MnFePt6 (P4/mmm, No. 123), +0.5% uniaxial strain along [110]; DFT-r2SCAN; mean strain normal to the load axis -0.153 %
LaNi2Ge2 (I4/mmm, No. 139), -0.5% uniaxial strain along [001]; DFT-PBEsol; mean strain normal to the load axis 0.162 %
layered α-LiAlO2, -0.5% uniaxial strain along [0001]; DFT-PBEsol; mean strain normal to the load axis 0.033 %
InAlSb2 (P3m1, No. 156), +1.5% uniaxial strain along [11-20]; DFT-r2SCAN; mean strain normal to the load axis -0.373 %
Au2In3Sn (R3m), +1% uniaxial strain along [1-100]; DFT-PBEsol; mean strain normal to the load axis -0.370 %
L10 NiFe, +1.5% uniaxial strain along [001]; DFT-PBE; mean strain normal to the load axis -0.481 %
EuPbTe2 (R-3m, No. 166), +0.8% uniaxial strain along [0001]; DFT-PBE; mean strain normal to the load axis -0.276 %
Ba2TiTaO6 (P4/mmm, No. 123), +1.6% uniaxial strain along [001]; DFT-r2SCAN; mean strain normal to the load axis -0.348 %
MgHg3Zn2S6 (P3m1, No. 156), -0.75% uniaxial strain along [0001]; DFT-PBE; mean strain normal to the load axis 0.257 %
CsKNO8I (I-4m2, No. 119), -1.2% uniaxial strain along [110]; DFT-PBE; mean strain normal to the load axis 0.502 %
Ge3Si3N8 (R-3m, No. 166), +1.2% uniaxial strain along [1-100]; DFT-PBEsol; mean strain normal to the load axis -0.209 %
La2AuAgAl6 (P4mm, No. 99), -1% uniaxial strain along [010]; DFT-PBEsol; mean strain normal to the load axis 0.263 %